Computed values

Mn2N (space group Pbcn), spins ferromagnetic by optPBE-vdW → magnetization M 1.31 μB/atom
Pb$_5$CdSe$_3$S$_3$ (space group P4/mmm) by rev-vdW-DF2 (remark: doubtful: the gap is so narrow that the bands may be inverted) → conduction-band effective mass 0.21 m₀
NbMoW$_2$Ru$_4$Co$_8$ (space group I4mm), at a pressure of 5 GPa by r²SCAN → atomic volume 12.2 Å^3/atom
Mg$_2$CoSn (space group P6$_3$/mmc), biaxially strained by +1% in the (0001) plane, cell otherwise fixed by HSE → computed band gap 0.00 eV
InAl$_4$As$_4$Sb (space group I-4m2), biaxially strained by +2.4% in the (001) plane, cell otherwise fixed by GGA-PBEsol → conduction-band effective mass 0.06 m₀
C20H20F6O4PS12 (space group P-1), +0.75% uniaxial strain along [010] by HSE06+D3(BJ) → computed band gap 0.00 eV
Rb$_2$SnPo$_2$ (space group Ibam) by N12 (remark: doubtful) → hole conductivity effective mass (directional harmonic mean) 1.160 m₀
Ti$_4$IrNi$_3$ (space group R-3m), +1.6% biaxial strain parallel to (0001) by PET-OMat-S (machine-learned potential) → strain energy 5.310 meV per atom, half-trace of the in-plane stress tensor (compression negative) 3.799 GPa
Ta$_4$Co$_3$Ir$_3$Al$_6$ (space group C2) by PET-OMat-S (machine-learned potential) → Voigt–Reuss–Hill shear modulus 59.28 GPa, E$_{Hill}$ 160.7 GPa, total energy with respect to the Fmm2 configuration with 75% unlike-atom pairs -0.295 meV per atom, Hill-averaged Poisson ratio 0.355, v$_L$ (polycrystal) 4.771 km s⁻¹, transverse sound velocity v$_t$ of the polycrystalline aggregate 2.263 km s⁻¹
AgBSe2 (space group I-42d) by vdW-DF-C09 → computed minimum vertical band gap 1.656 eV
Y$_2$S$_3$ (yttrium(III) sulfide) (space group Fddd) by r²SCAN → hole conductivity effective mass (directional harmonic mean) 0.673 m₀
Co$_2$NiSn (space group P4/mmm) by HSEsol (remark: without LO-TO splitting) → top zone-centre optical mode 262 cm^-1
ZnInGeAs$_3$ (space group Cm) by optB88-vdW → electronic DOS in a window of about ±0.2 eV centered on the Fermi energy 0.030 states/eV per atom
Ta5W2 (space group R-3m) by GGA-PBEsol → electronic DOS in a window of about ±0.2 eV centered on the Fermi energy 0.969 states/eV per atom
HfZr3Mo2Si4 (space group Cm) by GGA-PBEsol → electronic DOS in a window of about ±0.4 eV centered on the Fermi energy 0.399 states/eV per atom, relative energy vs. Amm2 ordering 0.190 meV per atom
ZrPtAl (space group P-62m), -2% [1-100] uniaxial strain by HSE (remark: doubtful: the average over energy may be far from the value at the Fermi level itself, and can even change the other way) → electronic DOS in a window of about ±0.2 eV centered on the Fermi energy 0.534 states/eV per atom